Simulation summary

SiO2(101) surface in the α-cristobalite phase with a silanol number of 4.9 OH/nm² (single silanols), etch step (*O)3Si(CH3) + OH(g) → (*O)3Si(CH2•) + H2O(g) (OH• taking H), in-plane cell area of 1.63 nm² by r²SCAN+rVV10 => pre-reaction highest occupied energy level of the slab with respect to vacuum -7.98 eV, E_LUMO − E_vac of the slab before reaction -1.35 eV, change Δp in the outward component of the cell's electric dipole moment from the starting surface to the activated complex -0.23 e Å
Si0.5Ge0.5(100)-2×1 with one H saturating the dangling bond of each dimer atom, etch step H2O2(g) → H2O (near the surface, with no covalent bond to it) + O (on the site's neighbour Ge and a further Ge), with the surface's Ge-Ge parted (the first reaction of H2O2 near the Si-Ge back bond of (*Ge)(*GeH)(*Si)SiH), near the site: one Ge that starts bonded to Si at 2.40, Ge at 2.43, Ge at 2.45 and Ge at 2.45 Å, 1.22 nm² cell by r²SCAN+rVV10 (remark: its k-points omit Γ, so the gap may be too wide; one random arrangement of the alloy) => pre-reaction highest occupied energy level of the slab with respect to vacuum -5.06 eV, E_LUMO − E_vac of the slab before reaction -3.38 eV